Simulation summary

| compound | symmetry | system | functional | remark | result |
|---|---|---|---|---|---|
| Mg2PtPd | Fm-3m | +1% uniaxial strain along [111] | r²SCAN | - | cell volume per atom 16 Å³/atom |
| TaWCo$_6$ | P4/mmm, #123 | - | GGA-PBEsol | - | density of states N(E) averaged over approximately E$_F$ ± 0.2 eV 0.976 states/eV per atom; largest atomic spin magnetic moment 0.000 Bohr magnetons |
| HfSe$_2$ | P2$_1$/c, #14 | - | PET-MAD-S 1.6 (machine-learned potential) | doubtful: it includes the strain energy of another functional's geometry | ΔE$_f$ -1.4 eV per atom |
| MgHg$_2$PbS$_4$ | P3m1, #156 | - | GGA-PBEsol | - | reciprocal of the direction-averaged inverse hole effective mass 0.242 mₑ |
| Ge$_{11}$Si$_3$ | Cm, #8 | - | r²SCAN | - | cell volume per atom 22 Å³/atom |
| Pt$_2$SnSi | Pmn2$_1$, #31 | (001)-plane biaxial strain: +1% | r²SCAN | doubtful | elastic strain energy 2.577 meV per atom |
| BiTeI | - | sheet, +0.75% biaxial strain in its plane | HSE06@PBE | doubtful | E$_{vac}$ − E$_{CBM}$ 4.1 eV |
| SnGe | F-43m | at 6 GPa | AM05 | - | density of states at the Fermi level 0.011 states/eV per atom |